Crystal & Symmetry & Theory & Remark & Volume per atom [Å3/atom] \\
\hline
Li2IrI3Br3 & P1 & rVV10 & - & 28.3 \\
Ta6Nb & C2/m & DFT (r2SCAN) & - & 18.0 \\
Pb2Sn4S3Se3 & P-3m1 & r²SCAN+rVV10 & - & 26.1 \\
YPt2Pd3 & R-3m & PET-OMAD-S (machine-learned potential) & - & 16.0 \\
SrMg6AlIn intermetallic & P4mm & DFT (r2SCAN) & - & 24.9 \\
MnPd4Cu3Ni intermetallic & Fmm2 & MACE-MPA-0 (machine-learned potential) & - & 13.7 \\
Cu3NiTeSe3 & R3m & DFT (PBEsol) & - & 19.8 \\
HgTl2SnI4 (mercury thallium tin iodide) & C2/m & DFT (r2SCAN) & - & 39.8 \\
Nb2VSe4 (niobium vanadium selenide) & C2/m & MACE-MPA-0 (machine-learned potential) & not the ground state & 19.7 \\
Sr2SiO4 & Fddd & rigid-ion Morse (force field) & - & 15.6 \\
TiTa2Si2Ge4 & C2 & DFT (r2SCAN) & - & 15.4 \\
RbInBiH (rubidium indium bismuth hydride) & P3m1 & DFT (r2SCAN) & - & 31.2 \\